crystal, space group, system, theory, remark, result
hafnium oxide (HfO2), "Pca21, #29", "pair made of substitutional N on the O site and substitutional C on the O site (NO–CO), charge 0, spin 1/2, on the O site with 4 Hf at a mean 2.18 Å and the O site with 4 Hf at a mean 2.18 Å, about C1 symmetry, nucleus: O with 3 Hf at 2.04 to 2.15 Å, 2.73 Å from the atom with the most spin", r2SCAN on HSE06 geometries, the electron may be partly the host's own, electric quadrupole interaction constant eQV_zz/h of O-17 1.60 MHz; spin density integrated over the atom's Voronoi cell 0.032 electrons
4H-silicon carbide, "P63mc, #186", "pair made of substitutional Ge on the Si site and substitutional B on the C site (GeSi–BC), 4H, charge state +1, total spin 1, Si on a hexagonal and C on a quasi-cubic site, close to C1 symmetry", r2SCAN on HSE06 geometries, the ground state is unsure, spin population summed over all B atoms 0.47 electrons; spin population summed over all C atoms 1.25 electrons; spin population summed over all Ge atoms 0.07 electrons; spin population summed over all Si atoms 0.21 electrons
solid Fe(C5H4F)2 (C5H4F has SMILES Fc1cc[cH-]c1), -, P21/c molecular crystal with 4 formula units in the primitive unit cell, rev-vdW-DF2, "this method missed its lab check on differences between like compounds; probably too high, as the crystal has no thermal expansion or disorder", "molar sublimation entropy Δ_subS_m(298 K, 1 bar) 203 J/(mol K)"
amorphous Ga-Zn mixed oxide with a molar Ga-to-Zn ratio of 1:5, -, "O atom (bonded to 1 Ga and 3 Zn; 3.22 Å from the defect) at an O vacancy holding one H (charge +1; as H on metal; the missing O was bonded to 4 Zn; nearest metals Zn at 1.9 Å, Zn at 2.0 Å, Zn at 2.0 Å, Zn at 2.4 Å and Zn at 3.1 Å)", r²SCAN, such values missed their lab check; a learned potential made the glass, ¹⁷O QCC (C_Q) 3.22 MHz; electric field gradient asymmetry parameter 0.15